crystal  symmetry  case  method  remark  result
SnGeS2  Pmn21, no. 31  -  rev-vdW-DF2  -  formation energy -0.49 eV atom⁻¹
CuZn2O3  P3m1  -  SevenNet-0 (machine-learned potential)  -  lowest zone-centre optic mode frequency (negative when imaginary) 38.13 cm^-1
MgCdS2  R3m, no. 160  +2% biaxial strain in the (0001) plane, other dimensions held  GGA-PBEsol  -  calculated band gap Eg 1.74 eV
Ta2CSi  Pmmn, no. 59  -  GGA-PBE  -  volume 14.2 A^3/atom
HfSi2O6  C222, no. 21  +1.5% shear strain between [001] and [100]  GGA-PBE  -  electron band mass 0.58 m₀
PbCaHf2O6  P4/mmm, no. 123  at 3 GPa  GGA-PBE  doubtful  hole effective mass (harmonic mean over directions) 0.544 m₀
Al2InGaO6  P-3m1  -  SevenNet-l3i5 (machine-learned potential)  without LO-TO splitting  highest-frequency Γ mode without LO–TO splitting 694 cm^-1
Zn (zinc)  R-3m, no. 166  -  PET-MAD-S 1.6 (machine-learned potential)  doubtful: it relaxed to a cell whose proportions differ from the given one's by over 8%  single-crystal elastic constant C11 64.38 GPa; single-crystal elastic constant C12 78.99 GPa; single-crystal elastic constant C13 68.83 GPa; single-crystal elastic constant C33 79.65 GPa; single-crystal elastic constant C44 -16.08 GPa